Calculated properties

| compound | space group | theory | result |
|---|---|---|---|
| Al2BGaP4 | #6 | PBE | mean Ga–neighbor distance (4 nearest neighbors) 2.357 Å |
| AlGa2In3N6 | #8 | PBE | mean Ga–neighbor distance (4 nearest neighbors) 1.999 Å; mean Al–neighbor distance (4 nearest neighbors) 1.932 Å |